Calculated properties

Within r²SCAN, MoPAs (Cm) (+2.4% uniaxial strain along [100], other dimensions held) is found to have an electronic density of states near the Fermi level (within about 0.2 eV) of 0.281 states/eV per atom, a strain energy Es of 9.390 meV/atom and a tension-positive uniaxial stress of 7.715 GPa. ordered Mg0.5Zn0.5Se (P3m1, No. 156) (under uniaxial strain of +1.5% in the [0001] direction) was studied in GGA-PBEsol (remark: without LO-TO splitting), where its highest Γ-point phonon frequency equals 288 cm-1.